First-principles data

## La₂Pd₆In [P-3m1, No. 164]
r²SCAN+SOC results
remark: doubtful
density of electronic states g(E) within roughly 0.2 eV on either side of the Fermi level: 0.334 states/eV per atom

## SnZrSe₂Te₂ [C2/m, No. 12]
DFT-LDA results
density of electronic states g(E) within roughly 0.2 eV on either side of the Fermi level: 0.476 states/eV per atom

## Mg₂PtSn [Cmc2₁, No. 36]
DFT (PBEsol) results
density of electronic states g(E) within roughly 0.2 eV on either side of the Fermi level: 0.350 states/eV per atom

## Ni2CuAl [P4/mmm]
r2SCAN meta-GGA results
density of electronic states g(E) within roughly 0.2 eV on either side of the Fermi level: 0.259 states/eV per atom
mean magnitude of the group velocity on the Fermi surface: 4.558 10⁵ m/s
polycrystalline shear modulus in the Voigt-Reuss-Hill approximation: 88.63 GPa
E_VRH: 229.9 GPa
elastic tensor component C11: 276.4 GPa
elastic tensor component C12: 120.7 GPa

## CTe₂ (carbon ditelluride) [Cmce, No. 64], under an applied pressure of 3 GPa
vdW-DF-C09 results
density of electronic states g(E) within roughly 0.2 eV on either side of the Fermi level: 0.197 states/eV per atom

## CsCl-type cobalt monosilicide, (001)-plane biaxial strain: -3%
r2SCAN meta-GGA results
density of electronic states g(E) within roughly 0.2 eV on either side of the Fermi level: 0.431 states/eV per atom
mean magnitude of the group velocity on the Fermi surface: 3.590 10⁵ m/s
electron spin polarization in an energy window around E_F: -47.64 %
largest local magnetic moment (spin contribution): 0.723 Bohr magnetons

## BaPdBiO₆ [P312, No. 149]
LAK results
density of electronic states g(E) within roughly 0.2 eV on either side of the Fermi level: 0.981 states/eV per atom

## UPtSn [F-43m, No. 216]
DFT (PBEsol) results
density of electronic states g(E) within roughly 0.2 eV on either side of the Fermi level: 2.337 states/eV per atom
mean magnitude of the group velocity on the Fermi surface: 0.488 10⁵ m/s
electron spin polarization in an energy window around E_F: 99.04 %
polycrystalline shear modulus in the Voigt-Reuss-Hill approximation: 40.21 GPa
E_VRH: 109.1 GPa
elastic tensor component C11: 194.8 GPa

## LiTiZr₂O₆ [I4/m, No. 87], lattice fixed to that of LiTiPb₂O₆
MS2 results
density of electronic states g(E) within roughly 0.2 eV on either side of the Fermi level: 0.259 states/eV per atom
electron spin polarization in an energy window around E_F: 92.66 %
largest local magnetic moment (spin contribution): 0.364 Bohr magnetons

## Fe₂PtCoNi₄ [P4/mmm, No. 123]
HISS results
density of electronic states g(E) within roughly 0.2 eV on either side of the Fermi level: 0.226 states/eV per atom
electron spin polarization in an energy window around E_F: -36.05 %
largest local magnetic moment (spin contribution): 3.599 Bohr magnetons

## MnFe [Cmmm, No. 65], (010)-plane biaxial strain: -2.4%
r2SCAN meta-GGA results
remark: doubtful: it relaxed to a cell whose proportions differ from the given one's by over 8%
density of electronic states g(E) within roughly 0.2 eV on either side of the Fermi level: 0.858 states/eV per atom
electron spin polarization in an energy window around E_F: -61.01 %
largest local magnetic moment (spin contribution): 3.564 Bohr magnetons
strain-induced change in total energy: 44.59 meV atom⁻¹
mean in-plane stress (negative in compression): -8.766 GPa

## Pt₃Al₅ [C2/m, No. 12]
DFT (PBEsol) results
density of electronic states g(E) within roughly 0.2 eV on either side of the Fermi level: 0.288 states/eV per atom